Calculated properties

| Formula | Symmetry | Method | Result |
|---|---|---|---|
| Y6WO12 | R-3 | HSE06 | calculated E_g (direct) 4.777 eV |
| CdIn4Sb4S | R3m | r2SCAN | formation energy per atom -0.3 eV per atom |